rearranged form of bare monoclinic HfO2(001), then modified (O replaced by 2 Br: 0.9 per nm²), recoil ejection of Hf from the surface, kick along the outward normal to the Hf atom, which has 5 Hf-O and 1 Hf-Br bonds to the surface and lies 1.92 Å below the highest atom, 1.06 nm² cell at 0 K, one trajectory after a recoil of 14.96 eV
functional: r2SCAN molecular dynamics
remark: may be off, as the trajectory didn't conserve energy well
net potential-energy increase ΔEp after 14.42 fs: 1.63 eV
net potential-energy increase ΔEp after 26.81 fs: 3.22 eV
net potential-energy increase ΔEp after 43.08 fs: 4.75 eV
net potential-energy increase ΔEp after 60.53 fs: 6.04 eV
net potential-energy increase ΔEp after 78.53 fs: 7.91 eV
net potential-energy increase ΔEp after 101.16 fs: 9.81 eV

clean β-Si3N4 (0001) surface after reconstruction, one impact of a neutral 25 eV O atom, normal incidence, aimed 0.1 Å from the highest Si atom, along a line passing 0.10 Å from Si 0.6 Å below the top and 1.66 Å from N at the top, slab at 0 K, depths measured down from the host's highest atom, negative above it
functional: r2SCAN molecular dynamics
remark: one trajectory, not a mean
net potential-energy increase ΔEp after 0.5 fs: -0.11 eV
net potential-energy increase ΔEp after 4.1 fs: -0.28 eV
net potential-energy increase ΔEp after 7.7 fs: -0.72 eV
net potential-energy increase ΔEp after 11.3 fs: -0.10 eV
net potential-energy increase ΔEp after 14.9 fs: 17.17 eV
net potential-energy increase ΔEp after 18.8 fs: 3.18 eV